Calculated properties

crystal; symmetry; system; theory; remark; result
BaCaCdSb2; Cmc21; +2% uniaxial strain along [100]; PBEsol; -; "energy relative to the unstrained cell 2.509 meV/atom; uniaxial stress, positive in tension 1.256 GPa"
Ca6As3P; Cm; -; HSE06; -; calculated smallest direct gap 2.045 eV
YSc3In2N6; Amm2; -2.4% biaxial strain in the (001) plane; r2SCAN; -; "longest distance from In to its first shell of neighbours 2.530 Å; strain normal to the (001) plane 2.111 %"
CaScAu; P-62m; -; HSE06; -; volume 25 Å³ per atom
Mn4MoNb5; P4/mmm; -; PET-OMat-S (machine-learned potential); -; "shear modulus (Hill average) 78.00 GPa; Young's modulus (Hill average) 207.9 GPa; elastic constant C11 369.0 GPa; elastic constant C12 125.0 GPa; elastic constant C13 126.7 GPa; elastic constant C33 368.9 GPa"
RuRbS2; C2/c; -; PET-OMat-S (machine-learned potential); without LO-TO splitting; highest zone-center phonon frequency 417 cm⁻¹
GaInHf4; Cmmm; -; PET-MAD-S 1.6 (machine-learned potential); -; "shear modulus (Hill average) 40.90 GPa; Young's modulus (Hill average) 109.2 GPa; Poisson's ratio (Hill average) 0.335; longitudinal speed of sound in a polycrystal 3.713 km/s; transverse speed of sound in a polycrystal 1.848 km/s; elastic Debye temperature 224.6 K"
Ba4Ir4Ga2SiGe; I4mm; -; PET-OMat-S (machine-learned potential); without LO-TO splitting; highest zone-center phonon frequency 373 cm⁻¹